- Ti(CH2)(CH3)Cp2 adsorbed on Si/Ti-terminated C54-TiSi2(131) (axes a < b < c): rev-vdW-DF2 longest intra-adsorbate C-C bond length 1.42 Å
- Ni(CH$_2$CHCH)/NiAl(110) with mixed Al/Ni termination: rev-vdW-DF2 longest intra-adsorbate C-C bond length 1.46 Å
- Ti(CH3CH(CH2)CH3)CpCl2 adsorbed on Al-terminated γ-TiAl(110): rev-vdW-DF2 longest intra-adsorbate C-C bond length 1.55 Å, length of the longest Ti-Cl bond within the adsorbed species 2.45 Å
- cyclo[CH(SiH)CHCHCHCH] adsorbed on Sc/Si-terminated ScSi(010) (axes c < a < b): rev-vdW-DF2 (remark: the program warned about an electronic state) longest intra-adsorbate C-C bond length 1.49 Å
- adsorbed cyclo-CH$_2$CH$_2$CH$_2$CHCH on the Si-terminated (210) surface of TiSi (indexed with b < c < a): rev-vdW-DF2 longest intra-adsorbate C-C bond length 1.54 Å
- CH$_3$CH(CH$_3$)CH$_2$CH(CH$_3$)CH$_3$ on the (0001) surface of ruthenium: rev-vdW-DF2 longest intra-adsorbate C-C bond length 1.54 Å, C–H bond distance in the adsorbate 1.14 Å
- BHOC(CH$_3$)(CHC(CH$_3$)(O))/Rh(211): rev-vdW-DF2 (remark: a bond is so stretched that an adsorbate may be little more than its pieces; some starts fell apart, so it may be short-lived) longest intra-adsorbate C-C bond length 1.51 Å
- CH$_3$CH$_2$CH$_2$CH$_3$/TiN(100) with mixed N/Ti termination: rev-vdW-DF2 longest intra-adsorbate C-C bond length 1.53 Å
- Ti(cyclo[CCHCHCHCH])(N(CH3)2)3 adsorbed on Al-terminated Al3Ti(110): rev-vdW-DF2 longest intra-adsorbate C-C bond length 1.48 Å
- cyclo-CH(CH$_3$)CH$_2$CH$_2$CH$_2$CH$_2$ adsorption structure on Ir(111): rev-vdW-DF2 longest intra-adsorbate C-C bond length 1.54 Å, C–H bond distance in the adsorbate 1.16 Å
- Al(C$_2$H$_5$)(acac) on Al/Co-terminated CoAl(110), acac: acetylacetonate: rev-vdW-DF2 (remark: the program warned about an electronic state) longest intra-adsorbate C-C bond length 1.53 Å, length of the longest Al-O bond within the adsorbed species 1.88 Å, length of the longest C-O bond within the adsorbed species 1.46 Å
- cyclo[CH(SiCl)CHCHCHCH] adsorbed on Ni/Si-terminated NiSi(111): rev-vdW-DF2 longest intra-adsorbate C-C bond length 1.55 Å
- Si(CH$_3$)(OC(CF$_3$)(CHC(CF$_3$)(O))) on Cu(111): rev-vdW-DF2 longest intra-adsorbate C-C bond length 1.53 Å, length of the longest C-F bond within the adsorbed species 1.37 Å
- cyclo[C(CH$_3$)CH$_2$CH$_2$CH$_2$CH](ads) on Al$_3$Sc(111), Al/Sc-terminated: rev-vdW-DF2 longest intra-adsorbate C-C bond length 1.54 Å
- Ir(EtCp)(cod) adsorbed on Al/Ir-terminated IrAl(110), cod: 1,5-cyclooctadiene: rev-vdW-DF2 longest intra-adsorbate C-C bond length 1.54 Å, length of the longest Ir-C bond within the adsorbed species 2.33 Å
- Rh(CH2CHCH2)2 adsorbed on Al/Rh-terminated RhAl(110): rev-vdW-DF2 longest intra-adsorbate C-C bond length 1.48 Å
- TaCp(NH)(CO)2 adsorbed on N-terminated ε-TaN(10-11): rev-vdW-DF2 (remark: some starts fell apart, so it may be short-lived) longest intra-adsorbate C-C bond length 1.43 Å, length of the longest C-O bond within the adsorbed species 1.42 Å, Ta–N bond distance in the adsorbate 2.14 Å
- BHN(C(CH$_3$)(NCH(CH$_3$)$_2$))(CH(CH$_3$)$_2$)/Co(0001): rev-vdW-DF2 longest intra-adsorbate C-C bond length 1.53 Å
- Co(CH2CHCH2)(CO)3 adsorbed on Co/Si-terminated CoSi(100) precovered with 3.8 CO per nm², 1.56 nm² cell: rev-vdW-DF2 longest intra-adsorbate C-C bond length 1.45 Å, length of the longest C-O bond within the adsorbed species 1.27 Å
- SiCl$_3$N(C(CH$_3$)(NCH(CH$_3$)$_2$))(CH(CH$_3$)$_2$)* on CoSi$_2$(111) (Si termination): rev-vdW-DF2 (remark: a lower, chelated state may have been missed) longest intra-adsorbate C-C bond length 1.53 Å, length of the longest C-N bond within the adsorbed species 1.51 Å, N–Si bond distance in the adsorbate 1.72 Å, length of the longest Si-Cl bond within the adsorbed species 2.06 Å